Calculations on Nb2Ta3C2N3 [P3m1] with r²SCAN yield a lattice constant a of 2.985 Å and a lattice constant c of 14.33 Å.
Calculations on a (001)-cut slab of SnCaBa (about 10 Å thick, with Sr for the outermost Ba) with HSE06 yield a calculated smallest direct gap of 0.734 eV.
Calculations on Cd incorporated on the Al sublattice (Cd_{Al}) in AlBa2SbO6 [Fm-3m] (1 in 4) with r²SCAN yield a substitution energy of 6.78 eV.
Calculations on Ru2LaGeN [Cmcm] with r²SCAN yield a density of states within about 0.2 eV of the Fermi level of 0.451 states/eV per atom.
With PBEsol, we obtain for the AlMo2(10-11) surface [P-3m1] (8.8 Å film) a density of states within about 0.2 eV of the Fermi level of 0.689 states/eV per atom.
With HISS, we obtain for GaPdCoTi [I-4m2] a density of states within about 0.4 eV of the Fermi level of 0.136 states/eV per atom.
Calculations on Pd incorporated on the Rh sublattice (Pd_{Rh}) in Ga4Pt2RhBa [R-3m] (1 in 4) with r²SCAN yield a substitution energy of 0.10 eV.
Calculations on TiRu5Si4 [P4/mmm] with PBEsol (remark: without LO-TO splitting) yield a highest zone-center phonon frequency of 466 cm⁻¹.
With SevenNet-0 (machine-learned potential), we obtain for Pd5Ni2 [I4/mmm] a shear modulus (Hill average) of 50.66 GPa, a Young's modulus (Hill average) of 138.8 GPa, an elastic constant C11 of 251.6 GPa, an elastic constant C12 of 113.2 GPa, an elastic constant C13 of 169.9 GPa and an elastic constant C33 of 196.2 GPa.
With PET-OMat-S (machine-learned potential), we obtain for Y3GeTe2 [C2/m] a formation energy of -1.32 eV per atom.
Calculations on a neutral Mo-site vacancy (V_{Mo}) (site 1 of 4) in Mo13Nb3 [Pm-3m] (32-atom cell) with vdW-DF2 (remark: doubtful) yield a density of states within about 0.4 eV of the Fermi level of 0.705 states/eV per atom.
Calculations on AlIr2HfSr [I-4m2] with r²SCAN yield a volume of 20.8 Å³ per atom.
Calculations on an atomically thin sheet of Re2Mo3S7Te3 [Cm] (2 layers) with rVV10 yield a calculated band gap of 0.00 eV.
With PBEsol, we obtain for the Ca3N2(10-11) surface [P-3m1] (8.9 Å film) an ionization potential of 2.47 eV.
Calculations on Ba incorporated on the La sublattice (Ba_{La}) in Ti2LaKO6 [Imm2] (1 in 4) with HSE06 yield a calculated gap between filled and empty levels of 0.000 eV.
Calculations on Rb substituting for Cs in Cs2PtSSe [Imm2] (6.25% Rb) with PBEsol yield a calculated widest gap near the Fermi level of 0.987 eV and a calculated gap between filled and empty levels of 0.987 eV.
Calculations on Cu8Ni4Sr [C2/m] with PBEsol yield a density of states within about 0.4 eV of the Fermi level of 0.632 states/eV per atom.
With r²SCAN+D4, we obtain for the ZnLi2SiS4(100) surface [I-4] (13.8 Å film) an electron affinity of 3.20 eV.
Calculations on ZnBaP [C2/m] with PET-MAD-S 1.6 (machine-learned potential) yield a lowest optical phonon at the zone centre (negative if imaginary) of 65.61 cm⁻¹.
With r²SCAN, we obtain for Bi incorporated on the Cd sublattice (Bi_{Cd}) in wurtzite-stannite CdCu2SiS4 (1 in 4) a net spin moment of the cell of 1 μB and a largest spin moment on one atom of 0.316 μB.
Calculations on In3AlP2As2 [Fmm2] with r²SCAN yield a bulk modulus of 68 GPa.
With PET-OMAD-S (machine-learned potential), we obtain for Ta6NbWC4N4 [Fmm2] a shear modulus (Hill average) of 185.5 GPa, a Young's modulus (Hill average) of 462.3 GPa, a highest zone-centre vibration of the computed cell of 620.5 cm⁻¹, an energy of mixing from Ta3NbC2N2 and Ta3WC2N2 in the Pmm2 structure of -8.053 meV/atom, a Poisson's ratio (Hill average) of 0.246 and a longitudinal speed of sound in a polycrystal of 6.261 km/s.
With r²SCAN, we obtain for the SnCsFBr2(010) surface [P2_1/m] (10.9 Å film) a calculated band gap of 2.69 eV.
Calculations on V substituting for Ti (next to 5 C and 1 N) in TiHfCN [P4mm] (1 in 12) with PBEsol yield a density of states within about 0.4 eV of the Fermi level of 0.303 states/eV per atom.